Simulation summary

r2SCAN run on CdSbO2Br (Cmcm, #63) finished: formation energy from the elements = -1.25 eV atom⁻¹
r2SCAN+rVV10 run on TlAg4In3S8 (P-4m2, #115) finished: formation energy from the elements = -0.46 eV atom⁻¹